Calculated properties

With r2SCAN, we obtain for a Ga atom (with a share of the trapped electrons; neighbours O at 1.89, 1.89 and 1.91 Å; nearest metal In at 2.58 Å; 3.81 Å from the defect) at an O vacancy holding one H (charge -1; as H on metal; the missing O was bonded to 3 Ga; nearest metals Ga at 1.7 Å, Ga at 1.8 Å, Ga at 2.2 Å, In at 3.2 Å and Ga at 3.4 Å) in amorphous InGaO_x (In/Ga = 1/5) (remark: a learned potential made the glass; metals trap two of the electrons, and in HSE06 such forms are almost never as stable as charge +1) an increase in s-electron count within the atomic sphere relative to the same atom without the defect of 0.08.

Calculations on a Zn atom (with a share of the trapped electrons; neighbours O at 2.01, 2.07 and 2.07 Å; nearest metal Ga at 2.40 Å; 1.41 Å from the defect) at an O vacancy with one H 3.6 Å away (charge -1; as H on metal; the missing O was bonded to 2 In and 1 Zn; the metals nearest to the vacant site are Zn at 1.4 Å, Ga at 1.5 Å, In at 2.4 Å, Zn at 2.9 Å and Zn at 3.5 Å) in amorphous InGaZnO4 quenched at 3 K/ps with r2SCAN (remark: a learned potential made the glass; metals trap two of the electrons, and in HSE06 such forms are almost never as stable as charge +1) yield an increase in s-electron count within the atomic sphere relative to the same atom without the defect of 0.08.